Calculated properties

Mn at the Σ5 (001) twist grain boundary in fcc Rh, substituting for Rh, 1.38 solute atoms per nm²
functional: PBEsol + Landauer transport
remark: the same calculation in r2SCAN missed its lab check on pure metals' clean boundaries; what a magnetic solute adds depends strongly on the functional; may not be converged
spin-up areal resistance: 0.886 fΩ m²
specific resistance, ↓ spin channel only: 0.938 fΩ m²